First-principles data

| compound | symmetry | system | method | remark | result |
|---|---|---|---|---|---|
| In2GaAlO6 | R3 | - | PBEsol | - | hole mass (harmonic mean over directions) 1.674 m_e |
| Ga2AlPAs2 | Imm2 | - | PBE | - | hole mass (harmonic mean over directions) 0.168 m_e; shear modulus (Hill average) 43.28 GPa; Young's modulus (Hill average) 107.2 GPa; Poisson's ratio (Hill average) 0.238; Vickers hardness (empirical estimate) 6.535 GPa |
| trigonal Bi3GeSbTe7 | #156 | - | GLLB-SC | - | hole mass (harmonic mean over directions) 0.099 m_e |
| Hf3Zr3Ge2O16 | C2 | - | PBE | - | hole mass (harmonic mean over directions) 1.991 m_e |
| monoclinic AlAsInP | #6 | at the lattice parameters of InAlPSb | LDA | - | hole mass (harmonic mean over directions) 0.084 m_e |
| tetragonal B2NbO8Ta | #119 | uniaxially strained by +1% along [110] | LDA | - | hole mass (harmonic mean over directions) 1.825 m_e; energy relative to the unstrained cell 0.643 meV/atom; uniaxial stress, positive in tension 2.676 GPa |
| InAlO3 | Imma | - | LAK | - | hole mass (harmonic mean over directions) 1.580 m_e |
| orthorhombic Al3B5N8 | #25 | P = 1.5 GPa | r2SCAN | doubtful | hole mass (harmonic mean over directions) 1.101 m_e |
| trigonal Al3As2Sb | #156 | +1.5% biaxial strain parallel to (10-10) | LDA | - | hole mass (harmonic mean over directions) 0.227 m_e; energy relative to the unstrained cell 4.572 meV/atom; mean in-plane stress, positive in tension 1.977 GPa |
| tetragonal LaO4PbSc | #107 | - | PBE | - | hole mass (harmonic mean over directions) 0.880 m_e |
| orthorhombic BaO6SrZr2 | #38 | -1% biaxial strain parallel to (001) | PBEsol | doubtful | hole mass (harmonic mean over directions) 1.255 m_e |
| trigonal SeSnTeZn | #156 | - | WC | doubtful: the gap is so narrow that the bands may be inverted | hole mass (harmonic mean over directions) 0.428 m_e |
| hexagonal BF10PPb | #189 | - | PBE | doubtful | hole mass (harmonic mean over directions) 5.138 m_e |
| hexagonal GeO4Si | #187 | - | r2SCAN | doubtful | hole mass (harmonic mean over directions) 1.855 m_e |
| trigonal GaIn3Se4 | #156 | - | PBE+D3(BJ) | - | hole mass (harmonic mean over directions) 0.130 m_e |
| monoclinic As2BrClMg4 | #10 | - | PBE | doubtful | hole mass (harmonic mean over directions) 0.254 m_e |